Simulation summary

[HSE06] ZrFe10Si2 (space group C2/m), Ga substituting for Si, 1 in 4: electronic density of states near the Fermi level (within about 0.4 eV) = 0.351 states/eV per atom, degree of spin polarisation around EF = -23.07 %, total spin moment per cell = 50.81 μB, highest spin magnetic moment among all atomic sites = 3.067 μB
[PBEsol] C6HfSi4Zr (space group Cm): polycrystalline longitudinal sound velocity = 7.218 km s⁻¹, S-wave velocity of the polycrystalline material = 3.452 km s⁻¹, Debye temperature derived from elastic moduli = 504.2 K
[r2SCAN+SOC] Sc5Pd2Au (space group I4/mcm), Zr substituting for Sc (12-fold site), 1 in 20 (remark: doubtful: it includes the strain energy of another functional's geometry): energy of substitution = 0.48 eV
[HSE06] CrRaS2, (001) slab, ~9 Å thick, indexed on the ordered crystal's axes, outermost S replaced by O: work function = 1.37 eV
[HSE06] GeSi2Sn (space group Fmm2), cobalt at the silicon position, sublattice concentration 1/16: theoretical HOMO-LUMO gap = 0.000 eV
[HSE06+D3] BiFS (space group P3m1), 2D slab, 2L (remark: doubtful): electron affinity (EA) = 5.64 eV
[BEEF-vdW] CaMnC2O6 (space group R-3), Fe substituting for Mn, 1 in 4: total spin moment per cell = 19 μB, highest spin magnetic moment among all atomic sites = 4.537 μB
[r2SCAN] Ba2LiAg3In3Ge (space group P-4m2) (remark: doubtful: the cell and its end members may not have kept one structure): mixing energy relative to Ba2LiAg3In4 and Ba2LiAg3Ge4 in the P-4m2 structure = 30.35 meV per atom
[HSE06] CuFSSr (space group P4/nmm), (100) slab, 13.6 Å thick film: mean distance to the closest neighbouring atom = 2.362 Å, film thickness (nucleus to nucleus) = 12.50 Å, shortest interatomic contact = 2.237 Å
[vdW-DF-cx] MoNbSe3Te (space group Pmn21), 2D slab, 3L (remark: doubtful): work function = 5.55 eV
[PBEsol] AuBr4KRb (space group Pmmm): polycrystalline longitudinal sound velocity = 2.179 km s⁻¹, S-wave velocity of the polycrystalline material = 1.226 km s⁻¹, Debye temperature derived from elastic moduli = 124.3 K
[vdW-DF3-opt1] Cu3La2Si (space group P63/mmc), (10-10) slab, 14.3 Å thick film (remark: doubtful: it includes the strain energy of another functional's geometry): surface formation energy = 1.18 J/m2
[r2SCAN+D3(BJ)] HfS2Se2Ta (space group Cm): electronic density of states near the Fermi level (within about 0.4 eV) = 0.323 states/eV per atom
[vdW-DF2] copper(III) oxide (space group Fdd2), palladium at the copper position, sublattice concentration 1/12 (remark: doubtful: it includes the strain energy of another functional's geometry): energy of substitution = 0.29 eV
[TM] SSb2SeTe (space group C2/m), 2D slab, 1L nanosheet: electron affinity (EA) = 4.58 eV
[r2SCAN] Zr3Fe (space group Cmcm), (100) surface, 8.1 Å film: surface formation energy = 1.63 J/m2
[BEEF-vdW] Au12CuIn3 (space group P4/mmm), neutral vacancy on the gold sublattice (site 2 of 5), 32-atom cell, μi = μi(pure element) (remark: doubtful: it includes the strain energy of another functional's geometry): formation energy = -0.08 eV
[SevenNet-0 (machine-learned potential)] InSeO3F (space group P-1): volume = 15.6 Å³ per atom
[HSE06+D3(BJ)] Hf5S6Se2Te2 (space group Cm), neutral S vacancy (site 3 of 6), 30-atom cell: theoretical largest spacing between adjacent energy levels near the Fermi level = 0.664 eV, theoretical HOMO-LUMO gap = 0.000 eV
[evGW@r2SCAN] O8SiSrV2 (space group P-3): theoretical band gap Eg = 6.50 eV
[HSE06] Pd5AgP (space group P4/mmm), Cd substituting for Ag, 1 in 4: energy of substitution = -1.32 eV
[r2SCAN] anti-NiAs-type rhodium monoboride: electronic density of states near the Fermi level (within about 0.2 eV) = 0.125 states/eV per atom
[optB88-vdW] IrLuSn (space group P-62m): electronic density of states near the Fermi level (within about 0.2 eV) = 0.557 states/eV per atom
[OFR2] Si6Ti9V (space group P312): electronic density of states near the Fermi level (within about 0.4 eV) = 0.674 states/eV per atom